With DFT-r2SCAN, we obtain for GeSc2Te in P63/mmc (+2.4% uniaxial strain along [11-20]) a density of states N(E) averaged over approximately E_F ± 0.2 eV of 0.156 states/eV per atom, a strain energy per atom of 4.151 meV atom⁻¹ and a σ_uniaxial (tensile > 0) of 2.382 GPa. Calculations on AlGa4N4Sb in R3m with DFT-HSE06 yield a density of states N(E) averaged over approximately E_F ± 0.2 eV of 0.089 states/eV per atom.